Simulation summary

At the r²SCAN0 level, In₆NP₄As in R3 shows a calculated smallest direct gap of 1.359 eV.
According to HSE06, Rb₂LiBi in Cmcm (+1% biaxial strain in the (001) plane) has a calculated smallest direct gap of 0.949 eV, a strain energy Es of 0.587 meV atom⁻¹ and an average of the two in-plane principal stresses (tension taken as positive) of 0.222 GPa.